DFT results

According to r2SCAN+rVV10//rev-vdW-DF2, atomic O adsorbed on Ru(10-15) precovered with 1.8 (EtCp) per nm² (1.69 nm² cell) (remark: the same calculation in rev-vdW-DF2 missed its lab check on clean surfaces) has a formation energy with H2O(g) and H2(g) as reference states of -1.03 eV.
At the DFT (r2SCAN) level, hydrogen interstitial near the interface between orthorhombic Hf0.5Zr0.5O2(100) and amorphous SiO2 (4.0 Å into the orthorhombic Hf0.5Zr0.5O2 from interface 2, bonded to 1 O at charge +1, bonded to 2 Hf + 1 Zr at charge -1, Fermi level at the VBM of orthorhombic Hf0.5Zr0.5O2, against H2 molecules) (remark: one site in one model; the H stays a proton, with its electrons on the stack's own atoms; not checked against measurements) shows a ΔHf (q = 0) of 2.24 eV.
At the hybrid DFT (HSE06) level, a substitutional nitrogen impurity (N_O) in amorphous In-Ga-Zn-O of composition In:Ga:Zn = 3:1:2 (former O site (4 × In, originally 2.10, 2.18, 2.21, 2.27 Å), EF at CB edge, vs. 1/2 N2 and 1/2 O2) (remark: a learned potential made the glass; not checked against measurements, and a related check on crystals missed; a single hole may be bound too weakly; one site in one model) shows a charged-state formation energy (q = 0) of 4.86 eV.
At the hybrid DFT (HSE06) level, an O vacancy holding one H in amorphous In-Ga oxide (In:Ga = 1:2) (mean over 7 sites with 1 In + 2 Ga around the site, Fermi level at the conduction band minimum, against ½O2 and ½H2) (remark: a learned potential made the glass; not checked against measurements) shows a charged-state formation energy (q = +1) of 3.45 eV.
At the RPBE//rev-vdW-DF2 level, MoF adsorbed on Mo(110) (remark: the same calculation in rev-vdW-DF2 missed its lab check) shows a formation energy referenced to solid Mo and gas-phase HF and H2 of -0.34 eV.
At the optB88-vdW//rev-vdW-DF2 level, adsorbed CH2CNC on Ni(111) (remark: the same calculation in rev-vdW-DF2 missed its lab check) shows an energy of formation from CH4(g), NH3(g) and H2(g) of 4.75 eV.
According to HISS, substitutional N on the O site in amorphous Ga-Zn-O (Ga:Zn = 1:5) (O site, originally CN = 3 with r(O–Ga) = 1.80, 1.82 Å and r(O–Zn) = 1.96 Å, EC − EF = 0, w.r.t. ½N2 and ½O2) (remark: a learned potential made the glass; not checked against measurements, and a related check on crystals missed; one site in one model) has a charged-state formation energy (q = -1) of 3.80 eV.
At the hybrid DFT (HSE06) level, interstitial F in amorphous In-Ga oxide (In:Ga = 3:1) (at a site where it rests at charge -1 as a fluoride ion, with F bonded to Ga at 2.06 Å, In at 2.15 Å, Fermi level at the conduction band minimum, against ½F2) (remark: a learned potential made the glass; not checked against measurements; one site in one model) shows a charged-state formation energy (q = -1) of -2.50 eV.